Ga$_3$AlO$_6$ in Cm, neutral O self-interstitial (O$_\text{i}$), 30-atom cell, chemical potentials of the pure elements by GGA-PBE (remark: doubtful: it includes the strain energy of another functional's geometry) => formation enthalpy 2.6 eV
RhNiAs in P4/nmm, neutral H interstitial (H$_\text{i}$), 24-atom cell, chemical potentials of the pure elements by r²SCAN (remark: doubtful: it includes the strain energy of another functional's geometry) => formation enthalpy 1.4 eV
Mg$_5$Cd in C2/m, neutral Cd self-interstitial (Cd$_\text{i}$), 36-atom simulation cell, Mg-rich chemical potentials by GGA-PBE => formation enthalpy 1.8 eV
SiGe$_5$N$_8$ in Pm, neutral Ge-site vacancy (V$_\text{Ge}$) (site 3 of 5), 28-atom cell, chemical potentials of the pure elements by GGA-PBEsol (remark: doubtful: the cell isn't fully relaxed) => formation enthalpy 9.4 eV
gold, neutral O interstitial (O$_\text{i}$), 27-atom cell, chemical potentials of the pure elements by SevenNet-l3i5 (machine-learned potential) => formation enthalpy 0.8 eV
VTaC$_2$ in R$\bar{3}$m, neutral vanadium-site vacancy (v$_\text{V}$), 28-atom cell, chemical potentials of the pure elements by rVV10 (remark: doubtful: it includes the strain energy of another functional's geometry) => formation enthalpy 3.9 eV
WMo3S8 in Pmm2, neutral S interstitial, 24-atom cell, from the pure elements by GGA-PBE (remark: doubtful: it includes the strain energy of another functional's geometry) => formation enthalpy 3.6 eV
CdHgBe$_3$Se$_5$ in Imm2, neutral Se antisite on the Hg site (Se$_\text{Hg}$), 50-atom cell, chemical potentials of the pure elements by PBEsol+D3 (remark: doubtful: it includes the strain energy of another functional's geometry) => formation enthalpy 1.6 eV